r2SCAN+rVV10 on rescaled rev-vdW-DF2 geometries run on stepped Ru(101̄5) with one Ru atom at a depth of 2.3 Å replaced by Al (remark: the same calculation in rev-vdW-DF2 missed its lab check on pure metals) finished: E_sub (Al replacing Ru, solid Al and Ru as references) = -1.17 eV, solute segregation energy (zero at the corresponding site 3.9 Å deep, negative where this site is more stable) = -0.36 eV